Calculated properties

Formula & Space group & Theory & Remark & Result \\
\hline
Ga$_{3}$InS$_{2}$SeTe & Cm, monoclinic & PBEsol+D3(BJ) & - & mean electron effective mass 0.11 electron masses \\
Ca2Au3Ga & Pmm2 & r²SCAN & without LO-TO splitting & highest zone-center phonon frequency 208 cm⁻¹ \\
TaZnZr & Imma, orthorhombic & r²SCAN & - & density of states within about 0.2 eV of the Fermi level 0.877 states/eV per atom; Drude plasma energy (mean over directions) 3.171 eV; resistivity times mean free path, ρλ (mean over directions) 16.49 10⁻¹⁶ Ω m² \\
Fr2NaGaCl6 & Fm-3m & r²SCAN & - & mean electronic relative permittivity 2.906; long-wavelength refractive index (mean over directions) 1.705; birefringence (extraordinary less ordinary index) 0.000 \\